Simulation summary

With r²SCAN+rVV10, we obtain for Mn1 Ta5 (space group #123) a density of states within about 0.2 eV of the Fermi level of 0.816 states/eV per atom.